Computed values

Formula  Symmetry  Case  Method  Remark  Calculated band gap [eV]
BaCa₂P₂ (barium calcium phosphide)  P3̄m1  (101̄1) surface, d_slab = 14.5 Å  HSE  -  2.16
double perovskite CrCa₂SbO₆  -  (010) surface, d_slab = 11.0 Å  WC  doubtful: the gap is so narrow that the bands may be crossed or inverted  0.08
Ni4CuSn  C2/m  (100) surface, 11.5 Å film  vdW-DF  -  0.00
VPd  -  (001) film, about 12 Å thick, with Ag for the outermost Pd  HSE  -  0.00